| Compound | Symmetry | Case | Method | Remark | Result |
|---|---|---|---|---|---|
| BaLaAu2Sn2 | #164 | - | PBEsol+SOC | - | DOS within ~0.2 eV of EF 0.435 states/eV per atom |
| A15 Mo3Sn | Pm-3n | - | HSE12s | - | DOS within ~0.2 eV of EF 0.440 states/eV per atom |
| CaNiZn | Imma | on the lattice of CaNiAu | r2SCAN+rVV10 | - | DOS within ~0.2 eV of EF 0.642 states/eV per atom |
| SrAgIn | #44 | - | DFT-r2SCAN | - | DOS within ~0.2 eV of EF 0.519 states/eV per atom |
| Pt2Si | #225 | - | DFT-r2SCAN | - | DOS within ~0.2 eV of EF 0.545 states/eV per atom; Fermi velocity averaged over the Fermi surface 5.309 10⁵ m/s; Drude plasma energy ħω_p averaged over directions 6.654 eV; direction-averaged ρλ 8.972 10⁻¹⁶ Ω m² |
| PdSi2 | #140 | in the unit cell of CoSi2 | DFT (LDA) | - | DOS within ~0.2 eV of EF 0.227 states/eV per atom |
| Heusler TiRu2Sn | #225 | - | SOGGA11 | - | DOS within ~0.2 eV of EF 0.167 states/eV per atom; Fermi velocity averaged over the Fermi surface 1.843 10⁵ m/s |
| RhCu2In | P4/mmm | +2.4% uniaxial strain along [001], other dimensions held | DFT-PBEsol | - | DOS within ~0.2 eV of EF 0.238 states/eV per atom; Fermi velocity averaged over the Fermi surface 6.748 10⁵ m/s; E_strain 5.182 meV atom⁻¹; σ (uniaxial, tension positive) 4.862 GPa |
| AgInGa2 | #25 | - | LAK | doubtful | DOS within ~0.2 eV of EF 0.373 states/eV per atom; Fermi velocity averaged over the Fermi surface 9.850 10⁵ m/s |
| Ti2Ru2C3N | #65 | in the unit cell of Ti2Nb2C3N | DFT-HSE06 | - | DOS within ~0.2 eV of EF 0.476 states/eV per atom |
| Au2CuZn4 | #166 | - | DFT-r2SCAN | - | DOS within ~0.2 eV of EF 0.264 states/eV per atom |
| Re3SnGe2 | #191 | - | DFT-PBEsol | doubtful | DOS within ~0.2 eV of EF 0.830 states/eV per atom |